amorphous ternary oxide containing gallium and zinc in a mole ratio of 1 to 5, Zn atom (with a share of the trapped electrons; neighbours O at 1.96, 1.99 and 2.07 Å; nearest metal Zn at 2.43 Å; 3.03 Å from the defect) at interstitial H (charge -1; as a hydroxyl; nearest metals Zn at 2.2 Å, Zn at 2.4 Å, Zn at 2.4 Å, Zn at 2.4 Å and Zn at 2.8 Å) / LAK on r2SCAN geometries (remark: such values missed their lab check; a learned potential made the glass; it may ionize in a larger cell; metals trap two of the electrons, and in HSE06 such forms are almost never as stable as charge +1; includes a lasting rearrangement of the glass) / ⁶⁷Zn quadrupolar coupling constant C_Q: -10.1 MHz / asymmetry parameter of the nuclear quadrupole interaction: 0.77
amorphous ternary oxide containing indium and zinc in a mole ratio of 1 to 2, Zn atom (bonded to 4 O at 1.93 to 2.01 Å), quenched, defect-free, sample ID 4 / HSE06 on r2SCAN geometries (remark: such values missed their lab check; a learned potential made the glass) / ⁶⁷Zn quadrupolar coupling constant C_Q: -18.8 MHz
amorphous ternary oxide containing indium and zinc in a mole ratio of 1 to 5, Zn atom (bonded to 4 O; 3.81 Å from the defect) at interstitial H (charge -1; as H on metal; nearest metals Zn at 1.7 Å, Zn at 1.8 Å, Zn at 2.2 Å, Zn at 2.7 Å and Zn at 2.7 Å) / r²SCAN (remark: such values missed their lab check; a learned potential made the glass; usually not the lowest form at this charge) / ⁶⁷Zn quadrupolar coupling constant C_Q: 17.3 MHz / asymmetry parameter of the nuclear quadrupole interaction: 0.05
amorphous Ga-Zn oxide (Ga:Zn = 1:1), Zn atom (bonded to 4 O at 1.96 to 2.03 Å), defect-free, quenched sample 3 / r²SCAN (remark: such values missed their lab check; a learned potential made the glass) / ⁶⁷Zn quadrupolar coupling constant C_Q: -13.2 MHz / asymmetry parameter of the nuclear quadrupole interaction: 0.88
amorphous In-Zn oxide (In:Zn = 2:1), Zn atom (bonded to 4 O; 2.46 Å from the defect) at interstitial H (charge +1; as a hydroxyl; nearest metals Zn at 2.4 Å, Zn at 2.5 Å, Zn at 2.5 Å, In at 2.8 Å and Zn at 2.9 Å) / r²SCAN (remark: such values missed their lab check; a learned potential made the glass; the sign means little, as η is near 1) / ⁶⁷Zn quadrupolar coupling constant C_Q: -13.8 MHz / asymmetry parameter of the nuclear quadrupole interaction: 1
amorphous In-Zn oxide (In:Zn = 1:1), Zn atom (bonded to 4 O; 3.23 Å from the defect) at an O vacancy holding one H (charge -1; as H on metal; the missing O was bonded to 3 In; nearest metals In at 2.1 Å, In at 2.2 Å, In at 2.3 Å, Zn at 3.1 Å and Zn at 3.2 Å) / LAK on r2SCAN geometries (remark: such values missed their lab check; a learned potential made the glass; it may ionize in a larger cell; metals trap two of the electrons, and in HSE06 such forms are almost never as stable as charge +1) / ⁶⁷Zn quadrupolar coupling constant C_Q: 18.7 MHz
amorphous ternary oxide containing gallium and zinc in a mole ratio of 1 to 2, Zn atom (bonded to 4 O at 1.91 to 2.11 Å), quenched, defect-free, sample ID 4 / r²SCAN (remark: such values missed their lab check; a learned potential made the glass) / ⁶⁷Zn quadrupolar coupling constant C_Q: 24.3 MHz / asymmetry parameter of the nuclear quadrupole interaction: 0.61
amorphous ternary oxide containing gallium and zinc in a mole ratio of 2 to 1, Zn atom (neighbours O at 1.90, 1.98 and 2.04 Å; H at 1.72 Å; nearest metal Ga at 2.91 Å; 1.72 Å from the defect) at interstitial H (charge -1; as H on metal; nearest metals Zn at 1.7 Å, Zn at 1.7 Å, Ga at 2.5 Å, Ga at 3.1 Å and Ga at 3.3 Å) / HSE06 on r2SCAN geometries (remark: such values missed their lab check; a learned potential made the glass; usually not the lowest form at this charge; includes a lasting rearrangement of the glass) / ⁶⁷Zn quadrupolar coupling constant C_Q: 13.3 MHz / asymmetry parameter of the nuclear quadrupole interaction: 0.79
amorphous In-Ga-Zn-O (In:Ga:Zn = 5:1:6), Zn atom (bonded to 4 O; to 5 O without the defect; 2.58 Å from the defect) at interstitial H (charge -1; as a hydroxyl; nearest metals Ga at 2.4 Å, In at 2.5 Å, Ga at 2.5 Å, Zn at 2.6 Å and Zn at 2.6 Å) / HSE06 on r2SCAN geometries (remark: such values missed their lab check; a learned potential made the glass; it may ionize in a larger cell; metals trap two of the electrons, and in HSE06 such forms are almost never as stable as charge +1; includes a lasting rearrangement of the glass) / ⁶⁷Zn quadrupolar coupling constant C_Q: 14.2 MHz
amorphous In-Ga-Zn-O (In:Ga:Zn = 2:1:3), Zn atom (bonded to 4 O; 3.36 Å from the defect) at interstitial H (charge -1; as a hydroxyl; nearest metals Zn at 2.3 Å, Zn at 2.4 Å, Ga at 2.7 Å, Zn at 2.9 Å and Ga at 3.0 Å) / HSE06 on r2SCAN geometries (remark: such values missed their lab check; a learned potential made the glass; it may ionize in a larger cell; metals trap two of the electrons, and in HSE06 such forms are almost never as stable as charge +1) / ⁶⁷Zn quadrupolar coupling constant C_Q: 13.9 MHz
amorphous In-Ga-Zn-O (In:Ga:Zn = 1:4:1), Zn atom (bonded to 4 O; 3.19 Å from the defect) at an O vacancy holding two H (charge +2; as one H on metal and a hydroxyl; the missing O was bonded to 1 In, 1 Ga and 1 Zn; nearest metals Ga at 2.1 Å, Zn at 2.2 Å, In at 2.7 Å, Ga at 2.8 Å and Zn at 3.1 Å) / LAK on r2SCAN geometries (remark: such values missed their lab check; a learned potential made the glass) / ⁶⁷Zn quadrupolar coupling constant C_Q: 9.1 MHz
amorphous ternary oxide containing indium and zinc in a mole ratio of 1 to 3, Zn atom (bonded to 4 O; 3.95 Å from the defect) at interstitial H (charge +1; as a hydroxyl; nearest metals Zn at 2.3 Å, Zn at 2.4 Å, In at 2.6 Å, In at 2.8 Å and In at 2.9 Å) / HSE06 on r2SCAN geometries (remark: such values missed their lab check; a learned potential made the glass) / ⁶⁷Zn quadrupolar coupling constant C_Q: 16.0 MHz
amorphous In-Ga-Zn-O (In:Ga:Zn = 3:1:2), Zn atom (neighbours O at 1.91, 1.98 and 2.00 Å; H at 1.67 Å; nearest metal Zn at 2.86 Å; 1.67 Å from the defect) at an O vacancy holding one H (charge -1; as H on metal; the missing O was bonded to 1 In and 2 Zn; nearest metals Zn at 1.8 Å, In at 1.9 Å, Zn at 1.9 Å, In at 3.1 Å and Ga at 3.5 Å) / r²SCAN (remark: such values missed their lab check; a learned potential made the glass; it may ionize in a larger cell; metals trap two of the electrons, and in HSE06 such forms are almost never as stable as charge +1) / ⁶⁷Zn quadrupolar coupling constant C_Q: 26.1 MHz / asymmetry parameter of the nuclear quadrupole interaction: 0.58
amorphous InGaZnO4 (cooled at 3 K/ps), Zn atom (bonded to 4 O; 3.51 Å from the defect) at an O vacancy with one H 3.6 Å away (charge -1; as H on metal; the missing O was bonded to 2 In and 1 Zn; the metals nearest to the vacant site are Zn at 1.4 Å, Ga at 1.5 Å, In at 2.4 Å, Zn at 2.9 Å and Zn at 3.5 Å) / LAK on r2SCAN geometries (remark: such values missed their lab check; a learned potential made the glass; metals trap two of the electrons, and in HSE06 such forms are almost never as stable as charge +1) / ⁶⁷Zn quadrupolar coupling constant C_Q: 33.6 MHz
amorphous In-Ga-Zn-O (In:Ga:Zn = 1:1:4), Zn atom (bonded to 4 O; to 5 O without the defect; 2.79 Å from the defect) at an O vacancy (charge 0; the missing O was bonded to 2 Ga and 2 Zn; nearest metals Ga at 1.5 Å, Ga at 1.6 Å, Zn at 2.5 Å, Zn at 2.8 Å and Zn at 3.3 Å) / LAK on r2SCAN geometries (remark: such values missed their lab check; a learned potential made the glass; includes a lasting rearrangement of the glass) / ⁶⁷Zn quadrupolar coupling constant C_Q: 22.5 MHz
amorphous In-Ga-Zn-O (In:Ga:Zn = 1:3:6), Zn atom (bonded to 4 O; 3.87 Å from the defect) at an O vacancy (charge +2; the missing O was bonded to 1 Ga and 3 Zn; nearest metals Zn at 2.3 Å, Zn at 2.5 Å, Zn at 2.6 Å, Ga at 2.8 Å and Zn at 3.2 Å) / HSE06 on r2SCAN geometries (remark: such values missed their lab check; a learned potential made the glass; includes a lasting rearrangement of the glass) / ⁶⁷Zn quadrupolar coupling constant C_Q: -19.4 MHz
amorphous In-Ga-Zn-O (In:Ga:Zn = 1:3:2), Zn atom (bonded to 5 O at 1.90 to 2.38 Å), quenched, defect-free, sample ID 6 / HSE06 on r2SCAN geometries (remark: such values missed their lab check; a learned potential made the glass) / ⁶⁷Zn quadrupolar coupling constant C_Q: -26.6 MHz
amorphous In-Ga-Zn-O (In:Ga:Zn = 5:1:3), Zn atom (bonded to 4 O; 2.86 Å from the defect) at an O vacancy (charge +2; the missing O was bonded to 2 In and 2 Zn; nearest metals In at 2.1 Å, Zn at 2.4 Å, In at 2.5 Å, Zn at 2.7 Å and Zn at 2.9 Å) / LAK on r2SCAN geometries (remark: such values missed their lab check; a learned potential made the glass; includes a lasting rearrangement of the glass) / ⁶⁷Zn quadrupolar coupling constant C_Q: 15.8 MHz